First-principles data

PBEsol run on monoclinic La₂BiAlO₆ [C2/m, No. 12] (remark: doubtful: it includes the strain energy of another functional's geometry) finished: formation energy per atom = -2.80 eV atom⁻¹
LDA run on rhombohedral CrS₂ [R-3m, No. 166] (remark: doubtful: it includes the strain energy of another functional's geometry) finished: formation energy per atom = -0.68 eV atom⁻¹
RPBE+D3 run on Bi5SbTe6 [P3m1] (remark: doubtful: it includes the strain energy of another functional's geometry) finished: formation energy per atom = -0.19 eV atom⁻¹
vdW-DF run on hexagonal Ta₂NbP₃ [P-62c, No. 190] (remark: doubtful: it includes the strain energy of another functional's geometry) finished: formation energy per atom = -0.34 eV atom⁻¹
PBE+D3(BJ) run on trigonal Mo₃ReS₄Se₄ [P3m1, No. 156] finished: formation energy per atom = -0.69 eV atom⁻¹
PBEsol run on trigonal In₃Ga₂AlSb₆ [P3m1, No. 156] finished: formation energy per atom = -0.07 eV atom⁻¹
PBE run on orthorhombic Ta₃VO₁₀ [Pmm2, No. 25] finished: formation energy per atom = -2.56 eV atom⁻¹
MACE-MPA-0 (machine-learned potential) run on cubic FeRhPd₂ [Fm-3m, No. 225] finished: formation energy per atom = 0.12 eV atom⁻¹